DFT results

compound & system & method & remark & result \\
\hline
bare amorphous HfO₂ surface & etch step PF3(g) → F (on 1 Hf) + PF2 (on 1 O) (PF3 breaking its P-F bond), simulation cell with a 1.19 nm² cross-section parallel to the surface & transition-state theory on rev-vdW-DF2//r2SCAN+rVV10 & not checked against measurements; a lower path may exist; one patch of a glass that a learned potential made & log10 of the rate per vacant site in s⁻¹ for barrier crossing from the gas phase, 1 Torr and 600 °C 3.9; log10 of the rate coefficient in s⁻¹ for crossing the activation barrier from the adsorbed state, 25 °C 9.7; log10 of the rate coefficient in s⁻¹ for crossing the activation barrier from the adsorbed state, 250 °C 10.8; log10 of the rate coefficient in s⁻¹ for crossing the activation barrier from the adsorbed state, 600 °C 11.4 \\
amorphous InGaZnO4 & Zn atom (bonded to 4 O; 3.42 Å from the defect) at interstitial H (charge +1; as a hydroxyl; nearest metals Zn at 2.3 Å, Ga at 2.5 Å, Zn at 2.6 Å, Ga at 2.7 Å and Zn at 3.4 Å) & LAK on r2SCAN geometries & such values missed their lab check; a learned potential made the glass & C_Q (e²qQ/h) of ⁶⁷Zn 32.9 MHz \\